Simulation summary

Task: estimate the harmonic transition-state theory on optB88-vdW//rev-vdW-DF2 result for the loss of one H atom from adsorbed CH3CH2I to the Mo(110) surface, leaving CH2CH2I* and H*, at a CH2CHCHCH2 precoverage of 1.8 per nm² (1.12 nm² surface supercell) (remark: the same calculation in rev-vdW-DF2 missed its lab check on clean surfaces' barriers; the layer has a lower arrangement that the search missed; any barrier to entering the layer is left out; the saddle is mainly another motion than the bond's breaking; further bonds break past the saddle).
Answer: log10(reaction probability per collision from the gas) at 300 °C, site blocking by the layer ignored 0.0